Ag6NbF12 in R-3 by r2SCAN -> ⟨q_Bader⟩(Ag) 0.88 e, ⟨q_Bader⟩(Nb) 3.14 e, ⟨q_Bader⟩(F) -0.70 e
orthorhombic SrPdZn2 in Cmcm by r2SCAN -> volume 21.6 Å^3/atom